Computed values

Task: estimate the r2SCAN+rVV10 result for Pb2PdBr6 (P2_1/c, No. 14) (T = 300 K).
Answer: frequency below which heat is carried (50%) 19 cm-1 and frequency below which heat is carried (90%) 58 cm-1

Q: What does r²SCAN give for double perovskite K2NaAlH6?
A: The vibrational free energy (50 K) is 117 meV/atom, the vibrational free energy (100 K) is 115 meV/atom, the vibrational free energy (200 K) is 107 meV/atom, the vibrational free energy (298 K) is 94 meV/atom, the vibrational free energy (600 K) is 26 meV/atom and the vibrational free energy (1000 K) is -112 meV/atom.

Q: What does r2SCAN+rVV10 give for NbS2Cl2 (C2/m) (at 300 K)?
A: The median speed (heat carriers along the best direction) is 2.9 km/s and the median lifetime (heat carriers along the best direction) is 15 ps.

Q: What does r2SCAN+U give for YFeTeO6 (P-31c, No. 163) (T = 300 K)?
A: The frequency below which heat is carried (50%) is 72 cm-1 and the frequency below which heat is carried (90%) is 166 cm-1.

Q: What does r²SCAN give for FeAs4 (C2/m) (at 600 K)?
A: The cubic forces at classical thermal displacements percent of harmonic is 18, the four phonon percent of heat carrying phonons scattering is 8 and the tunnelling percent of conductivity is 1.

Task: estimate the r²SCAN result for La2Cu2O5 (C2/m, No. 12).
Answer: net magnetic moment 0.00 μB per atom

Task: estimate the r²SCAN result for hexagonal perovskite Ba5Nb4O15.
Answer: band gap's slope at 300 K (by thermal expansion) -0.04 meV/K, band gap's zero point shift (by thermal expansion) -5 meV and band gap's shift at 300 K (by thermal expansion) -10 meV

Q: What does r2SCAN+U give for V2MoF8 (C2/m, No. 12)?
A: The mean phonon frequency (V) is 282 cm-1, the mean phonon frequency (Mo) is 224 cm-1 and the mean phonon frequency (F) is 293 cm-1.

Task: estimate the r2SCAN+rVV10 result for Ag2CdSnS4 (Pmn21).
Answer: rms displacement at 298 K (Ag, a) 0.219 Å, rms displacement at 298 K (Ag, b) 0.194 Å, rms displacement at 298 K (Ag, c) 0.186 Å, rms displacement at 298 K (Cd, a) 0.146 Å, rms displacement at 298 K (Cd, b) 0.162 Å and rms displacement at 298 K (Cd, c) 0.157 Å

Q: What does r2SCAN with spin–orbit coupling give for BaSrTi2N4 (P4mm, No. 99) (remark: The undoped crystal's own electrons and holes change the coefficient by 10 μV/K or more up to 10¹⁸ per cm³ at 900 K, and the second set's often at heavier doping and lower temperature too. Those values hang on the gap, and on giving electrons and holes the same relaxation time. r2SCAN usually makes a gap too narrow. HSE06 gives these bands a gap of 1.83 eV)?
A: The undoped Seebeck coefficient (a, 600 K) is -494 μV/K, the undoped Seebeck coefficient (a, 900 K) is -283 μV/K, the undoped Seebeck coefficient (c, 600 K) is 1170 μV/K and the undoped Seebeck coefficient (c, 900 K) is 850 μV/K.

Task: estimate the HSE result for p-type transport in dysprosium trihydride (P-3c1, No. 165).
Answer: Seebeck coefficient at 600 K (doping 1e+18 per cm³) 113 μV/K, Seebeck coefficient at 600 K (doping 1e+19 per cm³) 229 μV/K and Seebeck coefficient at 600 K (doping 1e+20 per cm³) 89 μV/K

Q: What does r2SCAN and HSE06 give for Ba2PrRuO6 (C2/m, No. 12)?
A: The static dielectric constant is 27.4.

Task: estimate the r2SCAN with spin–orbit coupling result for CaAl2Si2-type BaMg2As2 (P-3m1, No. 164).
Answer: undoped carriers of each sign (900 K) 3e+16 per cm³

Q: What does r²SCAN give for ScNbO4 (Pnc2) (at 300 K)?
A: The lattice thermal conductivity is 7.6 W/(m K), the isotopically pure lattice thermal conductivity is 7.6 W/(m K), the lattice thermal conductivity in 100 nm grains is 5.3 W/(m K), the lattice thermal diffusivity is 2.9 mm²/s, the isochoric heat capacity is 2.66 MJ/(m³ K) and the heat capacity weighted anharmonic linewidth percent of frequency is 1.8.

Q: What does r²SCAN give for K2ZnO2 (Ibam, No. 72)?
A: The rms displacement along one axis at 0 K (K) is 0.064 Å, the rms displacement along one axis at 0 K (Zn) is 0.047 Å and the rms displacement along one axis at 0 K (O) is 0.066 Å.

Task: estimate the r²SCAN result for Zr4N3 (C2/m, No. 12).
Answer: rms displacement at 298 K (Zr, a) 0.056 Å, rms displacement at 298 K (Zr, b) 0.056 Å, rms displacement at 298 K (Zr, c) 0.056 Å, rms displacement at 298 K (N, a) 0.065 Å, rms displacement at 298 K (N, b) 0.063 Å and rms displacement at 298 K (N, c) 0.065 Å